First-principles data

formula & space group & system & theory & remark & surface energy per unit area [J/m^2] \\
\hline
Pt4Mo(100) surface & I4/m & 15.5 Å film & PET-OMat-S (machine-learned potential) & - & 2.4 \\
Ni2MgCa2(100) surface & Immm & 10.3 Å film & r2SCAN+rVV10 & - & 1.1 \\
Sn2Al3FeY3(10-10) surface & P-62m & 6.2 Å film & PET-OMat-S (machine-learned potential) & - & 0.9 \\
Sc3Ga & Pm-3m & (311) surface, 7.8 Å film & MS-PBEl & doubtful: it includes the strain energy of another functional's geometry & 1.3 \\
SnCuPt4(100) surface & C2/m & 8.8 Å film & PBEsol & - & 1.5 \\
Ag2TeS3 & Cc & (010) surface, 5.7 Å film & HSE06 & - & 0.2 \\
SnAuAs(100) surface & C2 & 13.3 Å film & PBEsol & - & 0.4 \\
Ba2Se3(010) surface & P-1 & 4.9 Å film & r2SCAN & - & 0.5 \\
SnZnAu2Sr(100) surface & I-4m2 & 11.0 Å film & LDA & doubtful: it includes the strain energy of another functional's geometry & 0.9 \\
ordered Cd0.2Zn0.8Se0.8Te0.2(010) surface & Imm2 & 6.2 Å film & HSE06 & - & 0.4 \\
ZnTl2F4(001) surface & I4/mmm & 20.7 Å film & r2SCAN & - & 0.1 \\
sodium tetrathiotantalate (Na3TaS4) & I-42m & (100) surface plane, 6.2 Å film & SevenNet-0 (machine-learned potential) & - & 0.2 \\